{"formula": "gas-phase dissociative electron attachment e⁻ + SiCl2(NEt2) → SiCl(NEt2) + Cl⁻", "xc": "ωB97M-V//ωB97X-D3(BJ)", "remark": "not checked against measurements", "Eth (thermochemical, 0 K) [eV]": -0.99}
{"formula": "gas-phase dissociative electron attachment e⁻ + Si(OEt)2 → Si(OEt) + OEt⁻", "xc": "ωB97M-V//ωB97X-D3(BJ)", "remark": "not checked against measurements", "Eth (thermochemical, 0 K) [eV]": 3.22}
{"formula": "e + CF3SH → SH + CF3+ + 2e (dissociative ionization, gas phase)", "case": "parent molecule: trifluoromethanethiol", "xc": "r²SCAN-D4//ωB97X-D3(BJ)", "remark": "not checked against measurements", "Eth (thermochemical, 0 K) [eV]": 12.21}
{"formula": "F⁻ formation from gaseous PbOF2 by electron-induced ion-pair dissociation, leaving PbOF⁺", "xc": "CCSD(T)//ωB97X-D3(BJ)", "remark": "not checked against measurements; a ground state's spin is unsure", "Eth (thermochemical, 0 K) [eV]": 8.84}
{"formula": "gas-phase dissociative ionization e⁻ + NiCl2(SMe2) → NiCl(SMe2)⁺ + Cl + 2 e⁻", "xc": "ωB97M-V//ωB97X-D3(BJ)", "remark": "not checked against measurements", "Eth (thermochemical, 0 K) [eV]": 10.99}
{"formula": "gas-phase dipolar dissociation e⁻ + Ir(C2H4)(CO) → Ir(CO)⁻ + C2H4⁺ + e⁻", "xc": "B2GP-PLYP-D3(BJ)//ωB97X-D3(BJ)", "remark": "not checked against measurements; includes a large, rough spin-orbit shift", "Eth (thermochemical, 0 K) [eV]": 10.50}
{"formula": "reaction OsS2(g) + e⁻ → OsS⁺(g) + S(g) + 2e⁻", "xc": "r²SCAN-D4//ωB97X-D3(BJ)", "remark": "not checked against measurements; a ground state's spin is unsure", "Eth (thermochemical, 0 K) [eV]": 13.53}
{"formula": "ion-pair production in the gas phase (e + HNCO → CO⁺ + NH⁻ + e)", "case": "parent molecule: isocyanic acid", "xc": "CCSD(T)//ωB97X-D3(BJ)", "remark": "not checked against measurements", "Eth (thermochemical, 0 K) [eV]": 17.32}
{"formula": "gas-phase dissociative ionization e⁻ + ZnH(OiPr) → Zn(OiPr) + H⁺ + 2 e⁻", "xc": "r²SCAN-D4//ωB97X-D3(BJ)", "remark": "not checked against measurements", "Eth (thermochemical, 0 K) [eV]": 16.96}
{"formula": "gas-phase dissociative electron attachment e⁻ + SnMe3(acac) → SnMe2(acac)⁻ (rearranged) + CH3", "case": "acac: acetylacetonato", "xc": "r²SCAN-D4//ωB97X-D3(BJ)", "remark": "not checked against measurements", "Eth (thermochemical, 0 K) [eV]": 0.41}
{"formula": "gas-phase DEA pathway from GeH2(CF3) to the fragment anion CF3⁻ and its neutral counterpart GeH2", "xc": "ωB97M-V//ωB97X-D3(BJ)", "remark": "not checked against measurements", "Eth (thermochemical, 0 K) [eV]": 0.24}
{"formula": "the gas-phase dissociative ionization e⁻ + Mo(NtBu)Cl → Mo(NtBu)⁺ + Cl + 2 e⁻", "xc": "B2GP-PLYP-D3(BJ)//ωB97X-D3(BJ)", "remark": "not checked against measurements; spin-contaminated", "Eth (thermochemical, 0 K) [eV]": 11.06}
{"formula": "gas-phase electron-impact dissociative ionization GeClI2 + e⁻ → I⁺ + GeClI + 2e⁻", "xc": "r²SCAN-D4//ωB97X-D3(BJ)", "remark": "not checked against measurements", "Eth (thermochemical, 0 K) [eV]": 11.51}
{"formula": "dissociative electron attachment to gas-phase PO2F yielding PO2⁻ + F", "xc": "CCSD(T)//ωB97X-D3(BJ)", "remark": "not checked against measurements", "Eth (thermochemical, 0 K) [eV]": 1.75}
{"formula": "electron-impact ion-pair formation from gas-phase C6F12O giving rearranged CF3CFC(O)CF(CF3)2⁺ and F⁻", "case": "parent molecule: perfluoro(2-methyl-3-pentanone)", "xc": "B2GP-PLYP-D3(BJ)//ωB97X-D3(BJ)", "remark": "not checked against measurements", "Eth (thermochemical, 0 K) [eV]": 10.56}
{"formula": "the gas-phase dissociative electron attachment e⁻ + MoF5(NHtBu) → MoF5 + NHtBu⁻", "xc": "r²SCAN-D4//ωB97X-D3(BJ)", "remark": "not checked against measurements", "Eth (thermochemical, 0 K) [eV]": 1.75}